Computed values

compound & symmetry & system & functional & theoretical minimum direct band gap [eV] & energy difference ΔE with respect to the unstrained lattice [meV per atom] & mean in-plane stress (negative in compression) [GPa] & measured \\
\hline
CuAu-ordered CuInS2 & P-4m2, No. 115 & -1% biaxial strain parallel to (001) & HSE06 & 1.227 & 1.113 & -0.833 & unstrained CuInS2 (chalcopyrite, I-42d): band gap 1.5 eV \\